First-principles data

- a-InGaZnO4 model prepared by cooling at 3 K/ps, O atom (bonded to 2 In, 1 Ga and 1 Zn; 3.10 Å from the defect) at interstitial H (charge -1; as H on metal; nearest metals Zn at 1.6 Å, Zn at 1.8 Å, Ga at 3.0 Å, Zn at 3.4 Å and Zn at 3.4 Å): DFT (r2SCAN) (remark: such values missed their lab check; a learned potential made the glass; usually not the lowest form at this charge; includes a lasting rearrangement of the glass) ¹⁷O quadrupolar coupling constant C_Q -2.57 MHz, quadrupole asymmetry parameter η 0.41